Computed values

PrPd2Ge in Pnma
functional: r2SCAN meta-GGA
average Bader charge of Pr: 1.59 e
average Bader charge of Pd: -0.70 e
average Bader charge of Ge: -0.19 e

CePN₃ in Cmcm, no. 63
functional: r2SCAN meta-GGA
average Bader charge of Ce: 2.24 e
average Bader charge of P: 3.60 e
average Bader charge of N: -1.95 e

AcP3O9 in C2221
functional: r2SCAN meta-GGA
average Bader charge of Ac: 2.49 e
average Bader charge of P: 3.89 e
average Bader charge of O: -1.57 e

Na₂CdHfO₄ in P2/m, no. 10
functional: r2SCAN meta-GGA
average Bader charge of Na: 0.87 e
average Bader charge of Cd: 1.23 e
average Bader charge of Hf: 2.65 e
average Bader charge of O: -1.40 e

Sc2Ni3IrGe4 in P-4m2
functional: r2SCAN meta-GGA
average Bader charge of Sc: 1.63 e
average Bader charge of Ni: -0.51 e
average Bader charge of Ir: -1.11 e
average Bader charge of Ge: -0.16 e

Ba₄GaBi₈ in Pmm2, no. 25
functional: r²SCAN+rVV10
average Bader charge of Ba: 1.23 e
average Bader charge of Ga: -0.10 e
average Bader charge of Bi: -0.60 e

Y₄Au₉Al₁₃ in P-6m2, no. 187
functional: r2SCAN meta-GGA
average Bader charge of Y: 1.76 e
average Bader charge of Au: -3.20 e
average Bader charge of Al: 1.68 e

Sr4O(SeO3)Se2 in Pm
functional: r2SCAN meta-GGA
average Bader charge of Sr: 1.57 e
average Bader charge of O: -1.33 e
average Bader charge of Se: -0.33 e